Calculated properties

DFT-PBEsol predicts that Mg3Hg3Se4Te2 in P3m1 has a C44 of 11.57 GPa, a Poisson's ratio ν_H in the Hill approximation of 0.363, a polycrystalline P-wave velocity of 3.260 km/s, a transverse elastic wave velocity in the polycrystal of 1.512 km/s and a Debye characteristic temperature from elastic data of 164.2 K.
SG4 gives CuAlSeTe in Cc a theoretical band gap E_g of 1.0 eV.
HISS gives ZnCd2CaTe4 in R3m, no. 160 (remark: doubtful: the cell is unstable against strain in DFT) a C44 of 1.48 GPa and a Poisson's ratio ν_H in the Hill approximation of 0.418.
PET-OMAD-S+D3(BJ) (machine-learned potential) predicts that HfSeH2 in R-3m has a formation enthalpy of -0.8 eV per atom.